{"formula": "beta-silicon carbide", "case": "O_C defect, 1×10²⁰ cm⁻³ of defects in the +2 charge state, neglecting phonon-carrier scattering", "xc": "r2SCAN + T-matrix and Boltzmann transport", "remark": "this method missed its lab check on dopants that give free carriers", "average mass-only phonon-defect scattering rate at 2 THz [ns⁻¹]": 0.0013, "average mass-only phonon-defect scattering rate at 3 THz [ns⁻¹]": 0.0070, "average mass-only phonon-defect scattering rate at 4 THz [ns⁻¹]": 0.024, "average mass-only phonon-defect scattering rate at 6 THz [ns⁻¹]": 0.14, "average mass-only phonon-defect scattering rate at 8 THz [ns⁻¹]": 0.67, "average mass-only phonon-defect scattering rate at 12 THz [ns⁻¹]": 0.87}
{"formula": "β-Ga2O3", "sg": "C2/m", "case": "Ca on Ga's site, octahedral Ga site, charge -1, no free-carrier scattering, 1e20 defects/cm³", "xc": "PBEsol (partly with r2SCAN force constants) + T-matrix and Boltzmann transport", "remark": "the same calculation in r2SCAN missed its lab check on dopants that give free carriers", "average mass-only phonon-defect scattering rate at 1.5 THz [ns⁻¹]": 0.084, "average mass-only phonon-defect scattering rate at 2 THz [ns⁻¹]": 0.31, "average mass-only phonon-defect scattering rate at 3 THz [ns⁻¹]": 1.2, "average mass-only phonon-defect scattering rate at 4 THz [ns⁻¹]": 8.8, "average mass-only phonon-defect scattering rate at 6 THz [ns⁻¹]": 19}
{"formula": "alpha-alumina", "case": "Si_Al defect, 1×10²⁰ cm⁻³ of defects in the -1 charge state, neglecting phonon-carrier scattering", "xc": "PBEsol (partly with r2SCAN force constants) + T-matrix and Boltzmann transport", "remark": "the same calculation in r2SCAN missed its lab check on dopants that give free carriers; rough, as a distortion around the defect is nearly unstable", "average mass-only phonon-defect scattering rate at 2 THz [ns⁻¹]": 0.00014, "average mass-only phonon-defect scattering rate at 3 THz [ns⁻¹]": 0.00075, "average mass-only phonon-defect scattering rate at 4 THz [ns⁻¹]": 0.0027, "average mass-only phonon-defect scattering rate at 6 THz [ns⁻¹]": 0.024, "average mass-only phonon-defect scattering rate at 8 THz [ns⁻¹]": 0.14, "average mass-only phonon-defect scattering rate at 12 THz [ns⁻¹]": 0.22}
{"formula": "wurtzite AlN", "sg": "P63mc", "case": "Se on N's site, charge +1, no free-carrier scattering, 1e20 defects/cm³", "xc": "HSE06 (partly with r2SCAN force constants) + T-matrix and Boltzmann transport", "remark": "the same calculation in r2SCAN missed its lab check on dopants that give free carriers", "average mass-only phonon-defect scattering rate at 2 THz [ns⁻¹]": 0.82, "average mass-only phonon-defect scattering rate at 3 THz [ns⁻¹]": 5.6, "average mass-only phonon-defect scattering rate at 4 THz [ns⁻¹]": 30, "average mass-only phonon-defect scattering rate at 6 THz [ns⁻¹]": 200, "average mass-only phonon-defect scattering rate at 8 THz [ns⁻¹]": 60, "average mass-only phonon-defect scattering rate at 12 THz [ns⁻¹]": 89}
{"formula": "indium gallium zinc oxide", "sg": "R3m", "case": "Fe_In defect, ordered configuration, +2 charge state, 3 unpaired spins, carrier scattering excluded, defect density 1e20 cm⁻³", "xc": "HSE06 (partly with r2SCAN force constants) + T-matrix and Boltzmann transport", "remark": "the same calculation in r2SCAN missed its lab check on dopants that give free carriers; leaves out scattering by the defect's spin or reorientation; the change in the bonds probably reaches beyond the atoms calculated; the real, disordered material conducts heat much less well", "average mass-only phonon-defect scattering rate at 0.5 THz [ns⁻¹]": 0.0037, "average mass-only phonon-defect scattering rate at 1 THz [ns⁻¹]": 0.057, "average mass-only phonon-defect scattering rate at 1.5 THz [ns⁻¹]": 0.30, "average mass-only phonon-defect scattering rate at 2 THz [ns⁻¹]": 0.78, "average mass-only phonon-defect scattering rate at 3 THz [ns⁻¹]": 10, "average mass-only phonon-defect scattering rate at 4 THz [ns⁻¹]": 13}
{"formula": "C", "sg": "Fd-3m", "case": "F on C's site, charge +1, no free-carrier scattering, 1e20 defects/cm³", "xc": "r2SCAN + T-matrix and Boltzmann transport", "remark": "this method missed its lab check on dopants that give free carriers", "average mass-only phonon-defect scattering rate at 4 THz [ns⁻¹]": 0.015, "average mass-only phonon-defect scattering rate at 6 THz [ns⁻¹]": 0.082, "average mass-only phonon-defect scattering rate at 8 THz [ns⁻¹]": 0.30, "average mass-only phonon-defect scattering rate at 12 THz [ns⁻¹]": 2.3, "average mass-only phonon-defect scattering rate at 16 THz [ns⁻¹]": 16, "average mass-only phonon-defect scattering rate at 24 THz [ns⁻¹]": 26}
{"formula": "c-indium oxide", "case": "Si_In defect, indium site of S6 point symmetry, charge q = +1, scattering from mobile carriers omitted, [defect] = 1 × 10²⁶ m⁻³", "xc": "HSE06 (partly with r2SCAN force constants) + T-matrix and Boltzmann transport", "remark": "the same calculation in r2SCAN missed its lab check on dopants that give free carriers", "average mass-only phonon-defect scattering rate at 0.5 THz [ns⁻¹]": 0.0082, "average mass-only phonon-defect scattering rate at 1 THz [ns⁻¹]": 0.12, "average mass-only phonon-defect scattering rate at 1.5 THz [ns⁻¹]": 0.59, "average mass-only phonon-defect scattering rate at 2 THz [ns⁻¹]": 1.8, "average mass-only phonon-defect scattering rate at 3 THz [ns⁻¹]": 15, "average mass-only phonon-defect scattering rate at 4 THz [ns⁻¹]": 26}
{"formula": "zinc-blende GaP", "sg": "F-43m", "case": "Na on Ga's site, charge -2, no free-carrier scattering, 1e20 defects/cm³", "xc": "r2SCAN + T-matrix and Boltzmann transport", "remark": "this method missed its lab check on dopants that give free carriers", "average mass-only phonon-defect scattering rate at 0.5 THz [ns⁻¹]": 0.0040, "average mass-only phonon-defect scattering rate at 1 THz [ns⁻¹]": 0.068, "average mass-only phonon-defect scattering rate at 1.5 THz [ns⁻¹]": 0.37, "average mass-only phonon-defect scattering rate at 2 THz [ns⁻¹]": 1.4, "average mass-only phonon-defect scattering rate at 3 THz [ns⁻¹]": 13}
{"formula": "zinc-blende GeSi", "sg": "F-43m", "case": "Zr on Ge's site, ordered model, neutral, Zr relaxed off the site, 1e20 defects/cm³", "xc": "PBEsol (partly with r2SCAN force constants) + T-matrix and Boltzmann transport", "remark": "the same calculation in r2SCAN missed its lab check; from a small supercell, whose images affect the defect strongly; the real, disordered material conducts heat much less well", "average mass-only phonon-defect scattering rate at 0.5 THz [ns⁻¹]": 0.00080, "average mass-only phonon-defect scattering rate at 1 THz [ns⁻¹]": 0.015, "average mass-only phonon-defect scattering rate at 1.5 THz [ns⁻¹]": 0.10, "average mass-only phonon-defect scattering rate at 2 THz [ns⁻¹]": 0.70, "average mass-only phonon-defect scattering rate at 3 THz [ns⁻¹]": 6.1, "average mass-only phonon-defect scattering rate at 4 THz [ns⁻¹]": 4.6}
{"formula": "zinc-blende InAs", "sg": "F-43m", "case": "Ti on In's site, charge +1, no free-carrier scattering, 1e20 defects/cm³", "xc": "PBEsol (partly with r2SCAN force constants) + T-matrix and Boltzmann transport", "remark": "the same calculation in r2SCAN missed its lab check on dopants that give free carriers; the host's gap nearly or wholly closes in this functional", "average mass-only phonon-defect scattering rate at 0.5 THz [ns⁻¹]": 0.025, "average mass-only phonon-defect scattering rate at 1 THz [ns⁻¹]": 0.64, "average mass-only phonon-defect scattering rate at 1.5 THz [ns⁻¹]": 11, "average mass-only phonon-defect scattering rate at 2 THz [ns⁻¹]": 25}
{"formula": "zinc oxide", "case": "Ta_Zn defect, 1×10²⁰ cm⁻³ of defects in the +3 charge state, neglecting phonon-carrier scattering", "xc": "HSE06 (partly with r2SCAN force constants) + T-matrix and Boltzmann transport", "remark": "the same calculation in r2SCAN missed its lab check on dopants that give free carriers", "average mass-only phonon-defect scattering rate at 1.5 THz [ns⁻¹]": 5.6, "average mass-only phonon-defect scattering rate at 2 THz [ns⁻¹]": 43, "average mass-only phonon-defect scattering rate at 3 THz [ns⁻¹]": 36, "average mass-only phonon-defect scattering rate at 4 THz [ns⁻¹]": 28}